Computed values

formula	symmetry	system	method	mean electron mass [electron masses]	experiment
InNbO4	P2/c	-	r2SCAN, without spin-orbit coupling, over all directions	1.61	-
BaTe3	P-421m	-	r2SCAN, without spin-orbit coupling, over all directions	0.55	-
BaO6SiTe	No. 149	-	HSE06 with spin-orbit coupling where it matters, over all directions	0.55	-
GaAlTe2	P-6m2	-	HSE06 with spin-orbit coupling where it matters, over all directions	0.45	-
Ga4Sb2SeSn	No. 121	-	HSE06 with spin-orbit coupling where it matters, over all directions	0.06	-
In2S5	No. 15	-	r2SCAN, over all directions	0.42	-
I5InSn2	No. 140	-	HSE06 with spin-orbit coupling where it matters, over all directions	0.32	-
Cl6TaTl	No. 15	-	HSE06 with spin-orbit coupling where it matters, over all directions	1.71	-
β-GeS2	-	carriers: electrons	HSE06 with spin-orbit coupling where it matters, over all directions	0.79	-
AgInS4Sn	No. 74	-	HSE06 with spin-orbit coupling where it matters, over all directions	0.19	-
HfO4Sn	No. 65	-	r2SCAN+rVV10, without spin-orbit coupling, over all directions	0.37	-
Sc2(CN2)3	R-3c	-	r2SCAN, over all directions	2.12	-
LaCdAsO	P4/nmm	carriers: electrons	HSE06 with spin-orbit coupling where it matters, over all directions	0.46	-
AlLuO3 perovskite	-	-	r2SCAN, without spin-orbit coupling, over all directions	0.77	-
Cd4S5Zn	No. 160	-	r2SCAN+rVV10, without spin-orbit coupling, over all directions	0.17	-
Au2BaS4Sn	No. 20	-	HSE06 with spin-orbit coupling where it matters, over all directions	0.41	-
HgGa4As4S	R3m	-	HSE06 with spin-orbit coupling where it matters, over all directions	0.08	-
In5P3S3	No. 25	-	HSE06 with spin-orbit coupling where it matters, over all directions	0.17	-
CsSe3SiTl	No. 12	-	r2SCAN+rVV10, without spin-orbit coupling, over all directions	0.98	-
wurtzite GaP	-	-	r2SCAN, without spin-orbit coupling, over all directions	0.25	GaP (F-43m): electron mass 0.25 m_e (n-type, cyclotron mass, B along [100], pulsed-field cyclotron resonance)
AlB2BiO6	No. 148	-	HSE06 with spin-orbit coupling where it matters, over all directions	4.08	-
Au2GeO3	No. 19	carriers: electrons	HSE06 with spin-orbit coupling where it matters, over all directions	1.45	-
MgAs2O6	P-31m	-	r2SCAN, without spin-orbit coupling, over all directions	0.40	-
Ba2OTe	No. 129	-	HSE06 with spin-orbit coupling where it matters, over all directions	0.39	-
PbB2Se4	Pmna	-	r2SCAN meta-GGA	0.31	-
MoO8V2	No. 35	-	r2SCAN+rVV10, without spin-orbit coupling, over all directions	1.26	-
Bi2Sn3Te6	No. 166	-	r2SCAN+rVV10	0.26	-
SrGe2	Pnma	-	HSE06 with spin-orbit coupling where it matters, over all directions	0.40	-
O3RaSi	No. 221	-	r2SCAN, without spin-orbit coupling, over all directions	0.19	-
CaAl2Se2S2	R-3m	-	r2SCAN+rVV10, without spin-orbit coupling, over all directions	0.24	-
Cu2MgS4Sn	No. 121	-	HSE06 with spin-orbit coupling where it matters, over all directions	0.23	-
Au2BaGeSe4	No. 23	-	HSE06 with spin-orbit coupling where it matters, over all directions	0.45	-